First-principles data

compound & space group & case & functional & remark & result \\
\hline
the reaction CH3OH* → CH3O* + H* on Rh(211) precovered with 1.7 acac per nm² & - & 1.78 nm² cell, acac: acetylacetonate & harmonic transition-state theory on rev-vdW-DF2 & this method missed its lab check on clean surfaces' barriers; the barrier may be too high, as the path starts above the reactants' lowest state & log10 of the forward rate coefficient in s⁻¹ at 200 °C 6.5; log10 of the forward rate coefficient in s⁻¹ at 300 °C 7.7; log10 of the forward rate coefficient in s⁻¹ at 400 °C 8.6; log10(k$_{rev}$/s⁻¹) at 300 °C, per site at unit coverages 4.2 \\
formation of CuH(CH$_{3}$O)(acac) from Cu(acac) and CH$_{3}$OH via gas-phase oxidative addition & - & acac: acetylacetonate & ωB97X-D3(BJ) & - & Hirshfeld atomic charge on copper in reactant 1 0.41 e; d(O–H) of the reacting bond in the second reactant 0.96 Å; Mayer's bond order for the reacting oxygen-hydrogen bond in the second-listed reactant 0.98; Hirshfeld atomic charge q(O) in the second reactant -0.26 e \\
aqueous [Fe(NO$_{3}$)(OH)(H$_{2}$O)$_{4}$] complex & - & octahedral, quintet, ligand bound by 1 O; ligand, in any protonation state: nitrate & ωB97M-V/SMD//B3LYP-D4 with no outer waters & - & Fe IAO atomic charge 1.40 e; IAO charge on the NO$_{3}$ ligand -0.86 e; net IAO charge on coordinated hydroxide -0.77 e; mean IAO charge of the aqua ligands 0.06 e; IAO charge on the most positive H 0.430 e; spin population on Fe 3.76 \\
AlCl3* → AlCl2* + Cl* on Al3Sc(111) (Al/Sc-terminated) with 2.5 nm⁻² of preadsorbed N,N'-dimethylacetamidinate & - & 2.03 nm² cell, Me-amd: N,N'-dimethylacetamidinate & rev-vdW-DF2 & this method missed its lab check on clean surfaces' barriers; the saddle has no imaginary mode on a rigid slab; the layer rearranges into a higher form than its reference, and a lower one may exist & E$_{TS}$ relative to the gas-phase reactant -1.39 eV \\
bare GaN(10-10) & - & ordered monolayer of the phosphonic acid C11H26NO3P (R-PO(OH)2 → RPO3H* + H*, R = 11-aminoundecyl, H* on a surface anion), 3.04 molecules per nm², 1 per cell & BEEF-vdW on rev-vdW-DF2 geometries & not checked against measurements; protons moved, so the layer isn't quite the equation's product & energy change per molecule on reaction of the gas with the uncoated surface (negative if energy is released) -5.51 eV \\
scandium osmium carbide (Sc$_{3}$OsC$_{4}$) & Immm, orthorhombic & - & HSE06 & not checked against measurements; the lattice has imaginary phonons at 295 K in one or more functionals & G/A (ballistic) across (111) 0.429 ×10¹⁵ S/m²; ⟨G/A⟩ in the ballistic limit, averaged over all plane normals 0.388 ×10¹⁵ S/m² \\
monoclinic Ga$_{2}$O$_{3}$ & - & Fe at an interstitial site, charge +1, 3 unpaired electrons & HSE06 (partly with r²SCAN force constants) + T-matrix & not checked against measurements; the defect's scattering is probably a little low; a charged defect's resonance can depend on the cell's size; leaves out scattering by the defect's spin or reorientation; rough, as an atom is too loosely held to be harmonic & lowest resonance frequency of phonon scattering from scattering phase shifts, sharp and broad resonances alike 1.6 THz \\
acetic acid adsorbed on fluorinated anatase TiO2(001), with 4.7 terminal F per nm² & - & coverage 0.78 per nm², intact & ωB97M-V//r²SCAN+rVV10 & not checked against measurements; the real surface's reconstruction is left out & E$_{ads}$ (negative for stable adsorption) -1.38 eV \\
single-layer NbOI$_{2}$ with the NbOI$_{2}$ structure & - & at +1% biaxial strain, relaxed from a polar start & r2SCAN & not checked against measurements & valence-band maximum (VBM) vs. vacuum above the slab -5.512 eV; E$_{C}$ − E$_{vac}$,top -4.277 eV \\
a-In–Ga–Zn–O with cation ratio In:Ga:Zn = 1:2:1 & - & O atom (bonded to 1 Ga and 3 Zn; 3.49 Å from the defect) at an O vacancy (charge +2; the missing O was bonded to 2 Ga and 2 Zn; nearest metals Ga at 2.1 Å, Zn at 2.2 Å, Zn at 2.5 Å, Ga at 2.6 Å and Ga at 3.4 Å) & r2SCAN & such values missed their lab check; a learned potential made the glass; the sign means little, as η is near 1 & ¹⁷O NMR quadrupolar coupling parameter C_Q -1.90 MHz; quadrupole asymmetry parameter η 0.97 \\
F-terminated bixbyite In$_{2}$O$_{3}$(111) (3.4 F nm⁻²) & - & ligand transfer F* + Al(CH3)3 → CH3* + AlF(CH3)2, which hands CH3 to a top In atom (originally bonded to 3 O and 3 F; already with 2 CH3 in place of as many F; already 2.7 Å from its original site), 1.78 nm² cell & rev-vdW-DF2//r²SCAN+rVV10 & not checked against measurements; other bonds change too & net reaction energy including product desorption, relative to the separated reactants -0.70 eV; reaction energy to the adsorbed products, referenced to the separated reactants, excluding desorption -3.03 eV; desorption energy of the product molecule 2.33 eV \\
HCl adsorbed on Si-terminated NbSi$_{2}$(10$\bar{1}$2) precovered with 5.2 Cl per nm² & - & 1.53 nm² cell & rev-vdW-DF2 & - & sum of net atomic Bader charges over the adsorbate -0.02 e; Δφ on adsorption 0.05 eV; wavenumber of the stiffest harmonic adsorbate mode 2540 cm^-1 \\
W atom dissolved interstitially in amorphous SiO$_{2}$ & - & Fermi level at mid-gap & DD-PBE0 on r²SCAN geometries & not checked against measurements; a learned potential made the glass; no lower charge was tried; this method may prefer other sites & q of the most stable charge state 1 e \\
polar orthorhombic (Pca21) Hf0.25Zr0.75O2 with Sr on 3.12% of the cation sites and compensating vacancies on 1.56% of the O sites & - & stress-free, one quasi-random Zr24Hf7SrO63 cell, uniform polarization reversal with oxygen crossing the cation planes, through Pbcm & r2SCAN & the same calculation in r2SCAN+rVV10 missed its lab check; real films switch at far lower fields & homogeneous-switching coercive field from the path's steepest slope, forward 15.9 MV/cm; intrinsic coercive field for backward switching, from the steepest slope of the energy path 16.2 MV/cm \\
clean α-Al$_{2}$O$_{3}$(1$\bar{1}$02) surface & - & ordered monolayer of the carboxylic acid C5H10O2 (R-COOH → RCOO* + H*, R = butyl, H* on a surface anion) & BEEF-vdW on rev-vdW-DF2 geometries & not checked against measurements; a small difference, which magnifies errors & ΔE$_{rxn}$ per additional molecule for a coverage change from 2.74 to 4.11 nm⁻² (exothermic if negative) -3.1 eV \\
amorphous indium gallium oxide (1:1 In:Ga) with one O replaced by Cl & - & at an O site originally bonded to Ga at 1.83 Å, In at 2.09 Å, In at 2.10 Å & HISS & a learned potential made the glass; not checked against measurements; one site in one model; one of its charges may have a lower form; the ion has left its site, so it's more like an interstitial near a neutral vacancy; includes a lasting rearrangement of the glass & transition level ε(1+/1−) measured down from the CBM -0.51 eV \\
reaction [Ru(C$_{2}$H$_{4}$NO$_{2}$)$_{2}$(H$_{2}$O)$_{2}$]⁺ + C$_{2}$H$_{4}$NO$_{2}$⁻ ⇌ [Ru(C$_{2}$H$_{4}$NO$_{2}$)$_{3}$] + 2 H$_{2}$O in aqueous solution & - & ligand, in any protonation state: glycinate & r²SCAN-D4/SMD//B3LYP-D4 with no outer waters & the same calculation in ωB97M-V/SMD missed its lab check; the method's mean absolute error on like measurements is 10.1 log units & log10 K$_{assoc}$ at T = 25 °C 19.9 \\
amorphous In-Ga mixed oxide with a molar In-to-Ga ratio of 2:1 & - & In atom (bonded to 6 O; 3.91 Å from the defect) at an O vacancy holding two H (charge 0; as two H on metals; the missing O was bonded to 2 In and 1 Ga; nearest metals Ga at 1.9 Å, In at 2.0 Å, In at 2.1 Å, In at 3.4 Å and In at 3.8 Å) & LAK on r²SCAN geometries & such values missed their lab check, which had only other elements; a learned potential made the glass; the structure isn't a minimum in HSE06; includes a lasting rearrangement of the glass & quadrupole coupling constant C_Q of ¹¹⁵In 201 MHz \\
cubic Y$_{2}$O$_{3}$ & Ia$\bar{3}$, cubic & Ni atom occupying an Y lattice site, charge -2, spin 1/2, on the Y site with 6 O at a mean 2.28 Å, about C1 symmetry, nucleus: Ni with 3 O at 2.01 to 2.06 Å, part of the defect and with the most spin & DD-PBE0 on HSE06 geometries & not checked against measurements & C$_{Q}$(⁶¹Ni) 34.4 MHz \\
Si-Si bond cleavage in SiH(SiH$_{3}$)$_{2}$-SiH$_{3}$ (a cluster model of silicon) by HF$_{2}$⁻ in aqueous solution & - & 6 further explicit waters, etchant at 1 mol/L, associative path & ωB97M-V/SMD//B3LYP-D4 & this method missed its lab check & ΔG(separated reactants → reactant complex) at 25 °C 32.3 kJ mol⁻¹; Gibbs energy of activation Δ‡G for TS1 measured from the isolated reactants (formation of the Si-F bond, 25 °C) 82.9 kJ mol⁻¹; ΔG of the first intermediate (adduct) vs. separated reactants at 25 °C 71.6 kJ mol⁻¹; G(INT2) − G(separated reactants) at 25 °C (bond broken, new group on the center) 111.7 kJ mol⁻¹; TS3 Gibbs energy vs. free reactants (2 H transfers, 25 °C) 121.9 kJ mol⁻¹; ΔG of the product complex vs. separated reactants (25 °C) -46.9 kJ mol⁻¹ \\
Re_3 cluster on α-cristobalite SiO$_{2}$(101) functionalized with F at 4.9 per nm² & - & lowest form found, unreacted with the surface & PBEsol & the same calculation in r2SCAN+rVV10 missed its lab check; rests on an intact structure that is metastable against reacting with the surface; a cluster reacted with the surface in this method & cluster binding energy per atom vs. separated adatoms on the surface (positive = bound) 3.15 eV; excess energy per atom relative to the bulk metal 5.58 eV; average binding energy per atom of the supported cluster, free-atom reference (positive = bound) 3.20 eV \\
adsorbate-free W(110) & - & surface W atom (bonded to 10 W, and to C of the adsorbate; 0.1 Å below the adsorbate-free surface's top heavy atom; one of 2 alike) beside intact adsorbed RuCpEt(CO)2, coverage 0.88 per nm² & r²SCAN ΔSCF on r²SCAN+rVV10 geometries & its lab check passed, but had no case like this & W 4f7/2 core-level binding energy relative to E$_{F}$ (calibrated against one experimental peak) 30.98 eV; XPS chemical shift of W 4f7/2 from the substrate component -0.41 eV; initial-state contribution to the substrate-referenced tungsten 4f7/2 binding-energy shift -0.35 eV; final-state contribution to the W 4f7/2 core-level shift relative to the substrate peak -0.06 eV \\
reaction Ru(C2H5)Cp(CO)2* → Ru(C2H5)Cp(CO)* + CO* on Ru(10-15) precovered with 8.9 O per nm² & - & 1.69 nm² cell & RPBE//rev-vdW-DF2 & the layer rearranges into a higher form than its reference, and a lower one may exist; the layer has a lower arrangement that the search missed; the barrier may be too high, as the path starts above the reactants' lowest state; the search may have missed a lower arrangement of the layer & energy barrier for the surface reaction from the adsorbed initial state 0.62 eV \\
diamond-cubic Ge & Fd-3m & interstitial Fe, at the measured lattice, charge +1, spin 3/2, about C3v symmetry, nucleus: Ge with 4 Ge at 2.45 to 2.52 Å and 1 Fe at 2.52 Å, 2.52 Å from the atom with the most spin, mean of 3 alike & r²SCAN on HSE06 geometries & - & atomic spin population (Voronoi partitioning) 0.026 electrons \\